Computed values

Calculations on Ru self-diffusion along the Σ7 (0001) twist grain boundary in hcp Ru with RPBE (remark: the same calculation in r2SCAN missed its lab check) yield a migration barrier of the Ru vacancy (along [3-1-20]) of 1.48 eV, a migration barrier of the Ru vacancy (along [-15-40]) of 1.48 eV, a migration barrier of the Ru self-interstitial (along [3-1-20]) of 0.38 eV and a migration barrier of the Ru self-interstitial (along [-15-40]) of 0.38 eV.